Computed values

1. CH₃ on Al/Ni-terminated NiAl(110) in the presence of preadsorbed CO (8.5 × 10¹⁴ cm⁻²), 0.94 nm² of surface per periodic cell: rev-vdW-DF2 (remark: this method missed its lab check on clean surfaces) adsorption energy (negative if bound) -1.42 eV, change in adsorption energy from the clean surface (positive if weaker) 0.27 eV
2. gas-phase reaction W(OMe)6 + NH3 → W(NH2)(OMe)5 + MeOH: PBE0-D3(BJ) magnitude of the transition state's imaginary frequency 663 cm-1, N-H distance in the transition state (breaking bond) 1.324 Å, W-O distance in the transition state (breaking bond) 2.288 Å, O-H distance in the transition state (forming bond) 1.130 Å, W-N distance in the transition state (forming bond) 2.171 Å
3. InGaZnO₄ (amorphous, low density, 5.24 g/cm³), O atom (bonded to 2 In and 2 Zn; 2.70 Å from the defect) at an O vacancy holding one H (charge -1; as H on metal; the missing O was bonded to 2 In and 1 Ga; nearest metals In at 1.6 Å, In at 2.0 Å, In at 2.9 Å, In at 3.5 Å and Ga at 3.5 Å): r2SCAN meta-GGA (remark: not checked against measurements; a learned potential made the glass; metals trap two of the electrons, and in HSE06 such forms are almost never as stable as charge +1; without the cell's charged background, about 0.2 eV higher per unit of positive charge; with the core hole its sign may differ) initial-state O 1s binding-energy shift (relative to its element's mean in the defect-free film) -0.11 eV, initial-state O 1s binding-energy shift (relative to the same atom without the defect) 0.13 eV
4. free-standing HfO₂ slab (parent phase: polar orthorhombic Pca21, orientation: (111), cation layers: 5), polar along c, each face carrying 4 × 2 F in place of 4 O per 45 Å²: r2SCAN on r2SCAN+rVV10 geometries (remark: not checked against measurements) energy of the crystal that it was cut from relative to the bulk monoclinic (P21/c) phase 61.7 meV per cation, vacuum level at the polarization's positive face minus that at its negative face -1.38 eV
5. adsorbed AlFI on Al-terminated Al₃Ti(110): rev-vdW-DF2 shortest bond from adsorbate Al to surface Ti 2.59 Å, shortest bond from adsorbate Al to surface Al 2.77 Å, shortest bond from adsorbate F to surface Al 1.95 Å, Al-F bond length within the adsorbate 1.84 Å, Al-I bond length within the adsorbate 2.55 Å
6. CdTe (F-43m), 30° Shockley partial, Burgers vector 1/6⟨112⟩, line along ⟨110⟩, glide plane (111), core structure: glide set, unreconstructed, dipole array with cores 22 Å apart: HSE06 on r2SCAN geometries (remark: this method missed its lab check) highest filled level above the bulk valence band (over both cores, with a bulk gap of 1.52 eV) 0.39 eV, lowest empty level above the bulk valence band (over both cores, with a bulk gap of 1.52 eV) 1.46 eV
7. IrCl3 adsorbed on Si-terminated IrSi(011) (axes b < a < c): rev-vdW-DF2 (remark: a bond is so stretched that an adsorbate may be little more than its pieces; some starts fell apart, so it may be short-lived) zero-point energy change on adsorption 0.02 eV, net Bader charge on the adsorbate -1.62 e, work function change on adsorption (one adsorbate per 1.57 nm²) 0.38 eV, highest harmonic wavenumber of the adsorbate 339 cm-1
8. a-WO₃ with 4.1 OH/nm² (W native oxide model), reaction [C2H3O2]* + HfCl4 → Cl* + [C2H3O2]HfCl3 at a full inhibitor layer of acetic acid (bound by AcOH + OH* → C2H3O2* + H2O; 3.4 per nm²), 1.46 nm² supercell, gas pressure 10 Pa: transition-state theory on optB88-vdW//r2SCAN+rVV10 (remark: not checked against measurements; an unconfirmed saddle; one patch of a glass that a learned potential made; with estimated vibrations) log10 of the net rate per site in s⁻¹, ignoring competing reactions (150 °C) -12.1, log10 of the net rate per site in s⁻¹, ignoring competing reactions (250 °C) -8.3, log10 of the net rate per site in s⁻¹, ignoring competing reactions (350 °C) -7.1
9. gas-phase abstraction Ru(CH3)Cp(CO)2 + H → Ru(CH2)Cp(CO)2 + H2: ωB97M-V//ωB97X-D3(BJ) Eckart tunneling factor at the highest transition state (100 °C) 3.6, Eckart tunneling factor at the highest transition state (200 °C) 2.2, Eckart tunneling factor at the highest transition state (300 °C) 1.7, Eckart tunneling factor at the highest transition state (400 °C) 1.5
10. W at the Σ11 (113)[1-10] symmetric tilt grain boundary in bcc Mo, substituting for Mo, 3.04 solute atoms per nm²: PBEsol + Landauer transport (remark: the same calculation in r2SCAN missed its lab check on pure metals' clean boundaries; the solute hardly binds there; the solute's site lies off the boundary plane; may not be converged) specific resistance added to the clean boundary's 0.014 fΩ m², specific resistance 0.830 fΩ m², mean electron reflection probability 51.1 %, Landauer conductance per area 0.6153 ×10¹⁵ S/m²
11. Si2N2O (Cmc21), vacancy of N, charge -2, spin 1/2, about C1 symmetry, nucleus: Si with 1 O at 1.63 Å and 3 N at 1.72 to 1.74 Å, 5.13 Å from the atom with the most spin: HSE06 hybrid DFT net spin on the atom (in its Voronoi cell) 0.011 electrons, net s spin on the atom (in its PAW sphere) 0.004 electrons, net p spin on the atom (in its PAW sphere) 0.005 electrons
12. amorphous multicomponent oxide with In, Ga and Zn cations in a mole ratio of 1:3:2, O atom (bonded to 3 Ga; 2.92 Å from the defect) at an O vacancy holding one H (charge +1; as H on metal; the missing O was bonded to 1 In and 2 Ga; nearest metals Ga at 1.8 Å, In at 2.1 Å, Ga at 2.8 Å, Ga at 3.2 Å and Ga at 3.2 Å): r2SCAN meta-GGA (remark: not checked against measurements; a learned potential made the glass; without the cell's charged background, about 0.2 eV higher per unit of positive charge; with the core hole its sign may differ) initial-state O 1s binding-energy shift (relative to its element's mean in the defect-free film) 0.79 eV, initial-state O 1s binding-energy shift (relative to the same atom without the defect) 0.04 eV
13. Mo₂N (I4₁/amd), W impurity, rich limits from the elemental reference phases or the onset of spontaneous vacancy formation, neglecting secondary compound phases: PBEsol on r2SCAN geometries (remark: not checked against measurements; the host's order may not be its lowest; the perfect host can distort, which makes this less sure; a lower, rearranged form of the interstitial may be missing; this route is in doubt) equilibrium activation energy of diffusion as an interstitial, from its most stable site (Mo-rich) 8.14 eV, equilibrium activation energy of diffusion as an interstitial, from its most stable site (N-rich) 8.43 eV
14. wurtzite GaN, Sb incorporated on the N sublattice, spin state with total moment 1 μB for defect charge +3 and 2 μB for defect charge +2: HISS (remark: the spin is unsure; a lower electronic state was found; such values missed their lab check) vertical emission energy if radiative (electron capture at charge +3) 1.33 eV, vertical photoionization energy (hole release from charge +3) 2.73 eV
15. beta-Si₃N₄, N self-interstitial, q = -2, S = 1/2, approximately C1 symmetry: r2SCAN on HSE06 geometries (remark: this charge is never the stable one) net spin on all the N atoms 1.00 electrons, net spin on all the Si atoms 0.00 electrons
16. clean Si(001)-(2×1) with one Sn substituted at the closest like top-layer site that is not bonded to the reaction site, reaction Si2H6(g) → Si2H5* + H* (dissociative adsorption) at the two atoms of one dimer (bare Si and bare Si), cell cross-section 2.36 nm² parallel to the surface: transition-state theory on RPBE//r2SCAN+rVV10 (remark: r2SCAN+rVV10 missed its lab check on barriers) log10 of the rate of crossing the barrier in s⁻¹ (from the gas at 1 Torr, per free site, 400 °C) -2.0, log10 of the rate of crossing the barrier in s⁻¹ (from the gas at 1 Torr, per free site, 600 °C) -1.3, log10 of the rate of crossing the barrier in s⁻¹ (from the gas at 1 Torr, per free site, 800 °C) -0.7, log10 of the rate of crossing the barrier in s⁻¹ (from the gas at 1 Torr, per free site, 1000 °C) -0.4
17. pristine (100) surface of TiN, full inhibitor layer of ethanethiol (bound by EtSH → C2H5S* + ½ H2), surface cell area 1.78 nm², 5.0 molecules nm⁻²: r2SCAN+rVV10 (remark: this method missed its lab check on layers' densities and losses) mean reaction energy per molecule -1.32 eV, reaction energy of putting back the most weakly held molecule -1.14 eV
18. gas-phase dissociative electron attachment e⁻ + Ga(tBu) → Ga⁻ + tBu: B2GP-PLYP-D3(BJ)//ωB97X-D3(BJ) (remark: not checked against measurements; an atom's spin-orbit lowering may be too small) thermochemical threshold energy at 0 K 2.03 eV
19. amorphous multicomponent oxide with In, Ga and Zn cations in a mole ratio of 3:1:1, In atom (neighbours O at 2.12, 2.14, 2.15, 2.22 and 2.34 Å; H at 1.80 Å; nearest metal Zn at 3.10 Å; 1.8 Å from the defect) at interstitial H (charge -1; as H on metal; nearest metals In at 1.8 Å, In at 2.2 Å, Ga at 2.9 Å, In at 3.0 Å and Zn at 3.7 Å): r2SCAN meta-GGA (remark: not checked against measurements; a learned potential made the glass; usually not the lowest form at this charge; includes a lasting rearrangement of the glass; without the cell's charged background, about 0.2 eV higher per unit of positive charge; with the core hole its sign may differ) initial-state In 1s binding-energy shift (relative to its element's mean in the defect-free film) -0.40 eV, initial-state In 1s binding-energy shift (relative to the same atom without the defect) -0.13 eV
20. bare Cu(111), reaction HfCp(NMe2)3 → Hf(C5H5)(NMe2)2* + NMe2* (HfCp(NMe2)3 = (cyclopentadienyl)tris(dimethylamido)hafnium) at a full inhibitor layer of 3-hexyne (bound by hexyne → C6H9* + ½ H2; 2.7 per nm²), 1.48 nm² cell: r2SCAN+rVV10 (remark: not checked against measurements; from a constrained structure, not a true saddle) transition-state energy (relative to the separated reactants) 2.24 eV, activation barrier (from the adsorbed state) 3.09 eV, shift of the transition-state energy by the inhibitor (inhibited less uninhibited surface, each at its best site) 3.01 eV
21. (100) slab in vacuum with 8 cation layers cleaved from bulk rock-salt MgO (space group Fm-3m), 2×2 slab, coverage of 4 H₂O per 35 Å² on each face: PBEsol on r2SCAN+rVV10 geometries (remark: the same calculation in r2SCAN+rVV10 missed its lab check) surface energy (mean of both faces, relative to the crystal and free H2O at 0 K) -0.55 J/m², energy change from the bare film (per H2O taken up, negative if favorable) -0.845 eV
22. the reaction CH3CH2OH* → CH3CH2O* + H* on Rh(111) precovered with 6.0 Cl per nm², 1.01 nm² cell: harmonic transition-state theory on optB88-vdW//rev-vdW-DF2 (remark: the same calculation in rev-vdW-DF2 missed its lab check on clean surfaces' barriers) log10 of the forward rate constant in s⁻¹ (200 °C) 3.0, log10 of the forward rate constant in s⁻¹ (300 °C) 4.7, log10 of the forward rate constant in s⁻¹ (400 °C) 6.0, log10 of the backward rate constant in s⁻¹ (300 °C, per site at unit coverages) 8.0
23. greenockite (CdS), Ru incorporated on the Cd sublattice: r2SCAN+rVV10 with HSE06 band edges (remark: less sure for a partly filled d or f shell; a charge may not be stable) transition level above valence band (0/-1) 2.21 eV, transition level below conduction band (0/-1) 0.02 eV
24. a free-standing (101) film of 6 cation layers cut from rutile (P42/mnm) TiO2, 2×1 cell, with 1 × (O replaced by 2 F) on each face per 50 Å² cell: one-shot HSE06 on r2SCAN+rVV10 orbitals and geometries (remark: not checked against measurements; one-shot gaps come out too wide in this compound; the k-mesh can miss a band edge) electron affinity (from the bulk band edge, mean of both faces) 4.54 eV